DFT results

Calculations on IrSn₂ [Fm3̄m] with LDA yield an energy of formation of -0.21 eV/atom.
With r²SCAN+rVV10, we obtain for cadmium diarsenate [C2/c] an energy of formation of -1.46 eV/atom.
With MACE-MPA-0 (machine-learned potential), we obtain for NbVMo₂ [Fm3̄m] an energy of formation of -0.10 eV/atom.
Calculations on Ga₃AlAsP₃ [Pm] with r²SCAN+SOC yield an energy of formation of -0.55 eV/atom.
With HSE06, we obtain for W₃SiGe₅ [C2] an energy of formation of 0.09 eV/atom.
Calculations on TaWSi₂C₄ [P3m1] with AM05 yield an energy of formation of 0.15 eV/atom.
Calculations on Sr₂MgAg [R3m] with r2SCAN yield an energy of formation of -0.11 eV/atom.
With PBEsol, we obtain for Zn₃Si₅ [R3̄m] an energy of formation of 0.32 eV/atom.